{"compound": "Si: silicon with 1 Sb added and 3 Si removed, in charge state +1, structure ad3db3", "method": "PBEsol", "energy relative to the starting structure [eV]": 0.51}